DFT results

Q: What does TASK give for a neutral Au interstitial in RbAuS2O8 (P-1) (36-atom cell)?
A: The total spin moment per cell is 1 μB and the largest atomic spin magnetic moment is 0.559 μB.

Task: estimate the HSE12 result for a (11-20) slab of AcCuF6 (R-3m) (10.7 Å film).
Answer: largest atomic spin magnetic moment 1.253 μB

Q: What does SevenNet-l3i5 (machine-learned potential) give for the neutral point defect Va_Ga (next to 3 As and 1 Sb) in In4Ga3As6Sb (R3m) (42-atom cell, from the pure elements)?
A: The defect formation enthalpy ΔHf is 1.78 eV.

Q: What does r²SCAN give for the neutral point defect Va_Na in Na2CrO4 (sodium chromate(VI)) (I-42m) (28-atom cell, from the pure elements)?
A: The defect formation enthalpy ΔHf is 5.36 eV.

Task: estimate the HSE12 result for the (010) surface of CdHgZn2Te4 (Cm) (4.4 Å film).
Answer: CBM depth below vacuum 2.89 eV

Q: What does PBEsol give for the point defect Pb_Sn in AgSn2Sb (R-3m) (1 in 14)?
A: The average DOS within approximately ±0.4 eV of the Fermi level is 0.450 states/eV per atom.

Q: What does HSE06 give for the point defect Ag_Na (site 1 of 2) in Na2Li2NpO5 (Cm) (1 in 8)?
A: The calculated energy separation between the highest filled and lowest empty states is 3.123 eV, the total spin moment per cell is 4 μB and the largest atomic spin magnetic moment is 0.991 μB.

Q: What does r2SCAN+D3(BJ) give for the neutral point defect Va_O (next to 1 Al) in Sr4MoAlO8 (Cmmm) (28-atom cell) (remark: doubtful: differences from other cells or methods may come from unequal k-meshes, smearings or other settings)?
A: The largest atomic spin magnetic moment is 1.147 μB.

Task: estimate the LDA result for V4W (R-3m).
Answer: average DOS within approximately ±0.2 eV of the Fermi level 1.468 states/eV per atom

Task: estimate the PBEsol result for Mo2PtC (P-3m1).
Answer: mean atomic volume 12.7 Å^3/atom

Task: estimate the r²SCAN result for HgSnS (P3m1).
Answer: lattice parameter a 4.105 angstrom, D_calc 7.104 g/cc, mean nearest-neighbour (NN) spacing 2.856 angstrom and closest atom–atom distance 2.700 angstrom

Task: estimate the optB88-vdW result for a (110) slab of Hf3SiN (Cmcm) (12.9 Å film).
Answer: electron work function 3.86 eV